Computed values

Sc₄PdGa₃ (P4/mmm, no. 123), (110) surface plane, film 11.7 angstroms in thickness / PBEsol / surface energy γ: 1.38 J/m²
HfTa5C6 (C2/m), neutral C vacancy (site 1 of 2), 36-atom cell / HISS / mean density of states in a window of roughly ±0.4 eV centred on E_F: 0.238 states/eV per atom
LaRhGa₄Ge₂ (P4/mmm, no. 123) / LDA / calculated band gap: 0.00 eV
Zr₆Al₂GaN₃ (C2/m, no. 12) / r²SCAN / mean density of states in a window of roughly ±0.4 eV centred on E_F: 0.359 states/eV per atom / G_VRH: 84.76 GPa / Young's modulus E in the Hill approximation: 213.3 GPa / alloy formation enthalpy from the R3̄m parent compounds Zr₂GaN and Zr₂AlN: 4.771 meV atom⁻¹ / ν (Hill average): 0.258 / speed of sound (longitudinal, polycrystalline): 6.553 km s⁻¹
CsAsF4 (C2), (100) surface, 7.6 Å film / PBEsol / surface energy γ: 0.07 J/m²
ZnTe (P6422), Fe substituting for Zn, 1 in 12 / SevenNet-0 (machine-learned potential) / substitutional energy: 1.32 eV
ZrSn₄S₇Se₃ (P3m1, no. 156), I at the Se position (ISe) (site 1 of 3), on 1 of 9 sublattice sites / vdW-DF-cx / calculated gap between the highest occupied and lowest unoccupied levels: 0.000 eV
PuRu₂Si₂ (I4/mmm, no. 139) / r2SCAN+SOC / mean density of states in a window of roughly ±0.2 eV centred on E_F: 0.847 states/eV per atom / highest spin magnetic moment among all atomic sites: 4.861 Bohr magnetons / largest orbital moment magnitude on any atom: 1.644 Bohr magnetons